{"compound": "fluorinated m-ZrO2(001) (7.5 bridging F nm⁻²) after exchange of 5.6 O nm⁻² for 2 F apiece", "system": "reaction O(surface) + F2(g) → 2 F(surface) + 1/2 O2(g), 1.07 nm^2 surface supercell", "method": "HSE06//r2SCAN+rVV10", "remark": "not checked against measurements", "average reaction energy from zero to this coverage [eV]": -4.42}
{"compound": "P42/nmc tetragonal Hf0.5Zr0.5O2 containing 6.25% silicon and 6.25% cerium on the metal sites", "system": "no applied stress, one SQS realization with cell contents Hf14Zr14Si2Ce2O64", "method": "DFT (LDA)", "remark": "not checked against measurements; the tetragonal cell is distorted, and is tetragonal only on average", "shortest pseudocubic lattice parameter [Å]": 5.034, "intermediate pseudocubic lattice constant [Å]": 5.058, "longest cell edge in the pseudocubic setting [Å]": 5.074}
{"compound": "aqueous oxidation of the Si-Si bond of Si(OH)-Si at a corner of a ten-atom cage cut from silicon and capped with H, as on a (111) face (a cluster model of silicon) by H2O2 with F⁻", "system": "+3 explicit H2O, [preassociated etchant] = 1 M, stepwise oxidation", "method": "ωB97M-V/SMD//B3LYP-D4", "remark": "this method missed its lab check", "activation free energy at 25 °C (largest rise from the reactants or any earlier minimum) [kJ mol⁻¹]": 74.3, "log10 of the per-bond transition state theory rate in s⁻¹ at 25 °C with 1 M preformed etchant complex": -0.2}
{"compound": "amorphous Ga-Zn oxide (Ga:Zn = 1:2)", "system": "Ga atom (bonded to 4 O; 2.63 Å from the defect) at an O vacancy holding two H (charge +2; as one H on metal and a hydroxyl; the missing O was bonded to 1 Ga and 3 Zn; nearest metals Ga at 1.7 Å, Zn at 2.1 Å, Zn at 2.3 Å, Zn at 2.9 Å and Ga at 3.4 Å)", "method": "LAK on r2SCAN geometries", "remark": "such values missed their lab check; a learned potential made the glass", "⁷¹Ga QCC (C_Q) [MHz]": 9.2}
{"compound": "interstitial N near the interface of SiO2 on Si3N4", "system": "1.1 Å into the amorphous SiO2 from interface 2, bonded to 1 N + 1 Si at charge +1, bonded to 3 Si at charge -3", "method": "hybrid DFT (HSE06)", "remark": "one site in one model; its depth differs with its charge; this method missed its lab check; includes rebonding", "mass-weighted displacement ΔQ between charge states +1 and -1 [amu^½ Å]": 19.1}
{"compound": "a Si vacancy near the interface of SiO2 on the polar faces of 4H-SiC (model 3)", "system": "0.6 Å into the 4H-SiC from interface 1, the Si face, (0001), of 4H-SiC against SiO2, at a site bonded to 3 C + 1 O, Fermi level at the VBM of 4H-SiC, against Si", "method": "hybrid DFT (HSE06)", "remark": "one site in one model; includes a wider rearrangement of the stack; not checked against measurements", "E^f (q = -2) [eV]": 11.69, "E^f (q = -3) [eV]": 14.67, "E^f (q = -4) [eV]": 18.28}
{"compound": "Si-C bond cleavage of the Si(OH)3-CF3 cluster by the OH⁻ anion in aqueous solution (pristine or plasma-exposed low-k film model)", "system": "with 3 extra explicit water molecules and 1 M etchant, via an associative route", "method": "ωB97M-V/SMD//B3LYP-D4", "remark": "this method missed its lab check", "electronic energy of the entrance-channel complex relative to the separated-reactant asymptote [kJ mol⁻¹]": -112.8, "electronic energy of the first transition state (Si–O bond formation with hydrogen transfer) with respect to the isolated reactants [kJ mol⁻¹]": -64.7, "electronic energy ΔE of the addition intermediate referenced to the free reactants [kJ mol⁻¹]": -129.6, "electronic energy ΔEel of the second TS (H transfer with rupture of the Si–C bond) referenced to the infinitely separated reactants [kJ mol⁻¹]": -81.7, "E_elec(PC) rel. to isolated reactants [kJ mol⁻¹]": -202.5}
{"compound": "hydroxylated α-Al2O3 (0001) with a bridging OH density of 15.3 nm⁻²", "system": "reaction O-H* + O-In(OH)2* → (O)2In(OH)* + H2O (condensation; following O-H* + InMe3 → O-InMe2* + CH4 and then O-InMe2* + H2O → O-InMe(OH)* + CH4 and then O-InMe(OH)* + H2O → O-In(OH)2* + CH4; the grafted In is bonded to one O and two OH of the surface), slab area 1.37 nm² per cell", "method": "transition-state theory on RPBE//r2SCAN+rVV10", "remark": "not checked against measurements; the products lie above the transition state", "common logarithm of the barrier-crossing rate coefficient in s⁻¹ at 100 °C": 3.6, "common logarithm of the barrier-crossing rate coefficient in s⁻¹ at 200 °C": 5.5, "common logarithm of the barrier-crossing rate coefficient in s⁻¹ at 300 °C": 6.8, "common logarithm of the barrier-crossing rate coefficient in s⁻¹ at 400 °C": 7.7}
{"compound": "non-crystalline In–Ga–Zn oxide with [In]:[Ga]:[Zn] = 3:2:1", "system": "Ga atom (bonded to 4 O; 2.77 Å from the defect) at an O vacancy holding two H (charge +2; as one H on metal and a hydroxyl; the missing O was bonded to 2 In and 1 Ga; nearest metals In at 2.0 Å, In at 2.1 Å, Ga at 2.8 Å, Ga at 3.0 Å and Ga at 3.4 Å)", "method": "LAK on r2SCAN geometries", "remark": "such values missed their lab check; a learned potential made the glass", "⁷¹Ga QCC (C_Q) [MHz]": 22.6}
{"compound": "indium zinc oxide (amorphous, 1 In per 3 Zn)", "system": "Zn atom (bonded to 3 O; to 4 O without the defect; 2.20 Å from the defect) at an O vacancy with one H 2.2 Å away (charge -1; as H on metal; the missing O was bonded to 1 In and 3 Zn; the metals nearest to the vacant site are Zn at 1.6 Å, In at 1.9 Å, Zn at 2.1 Å, Zn at 2.2 Å and Zn at 3.2 Å)", "method": "DFT (r2SCAN)", "remark": "not checked against measurements; a learned potential made the glass; the structure isn't a minimum in HSE06; it may ionize in a larger cell; metals trap two of the electrons, and in HSE06 such forms are almost never as stable as charge +1; without the cell's charged background, about 0.2 eV higher per unit of positive charge; with the core hole its sign may differ", "Zn 1s binding energy shift in the initial-state approximation, relative to the Zn mean in the pristine film [eV]": 0.70, "ΔEB(Zn 1s, initial state) with respect to the same site in the defect-free cell [eV]": 0.63}
{"compound": "niobium in place of an tantalum atom in amorphous Ir45Ta55", "system": "average over sites", "method": "PBEsol on r2SCAN geometries", "remark": "the same calculation in r2SCAN missed its lab check; a learned potential made the glass; only 2 sites gave a value; sites were chosen for an easy hop of the host's atom", "vacancy-hop activation energy relative to Ta self-diffusion (migration barrier difference minus binding energy) [eV]": -0.13}
{"compound": "zinc-blende ZnS", "space_group": "F-43m", "system": "antisite S on the Zn sublattice (SZn), spin magnetic moments of 0 and 1 μB in charge states 0 and -1, respectively", "method": "HISS", "remark": "a lower electronic state was found; the carrier changes its orbital on the way; from an extrapolated curve; such barriers missed their lab check, and real ones can be far lower", "electron capture barrier Eb (classical, CCD, initial charge state q = 0) [eV]": 0.01}